the reaction IrO(MeCp)* → IrO* + (MeCp)* on Ir(211) / harmonic transition-state theory on r2SCAN+rVV10//rev-vdW-DF2 (remark: the same calculation in rev-vdW-DF2 missed its lab check on barriers) / log10 of the forward rate constant in s⁻¹ at 200 °C: 11.1 / log10 of the forward rate constant in s⁻¹ at 300 °C: 11.4 / log10 of the forward rate constant in s⁻¹ at 400 °C: 11.6 / base-10 logarithm of the per-site reverse rate constant in s⁻¹ at 300 °C and unit coverages: 2.1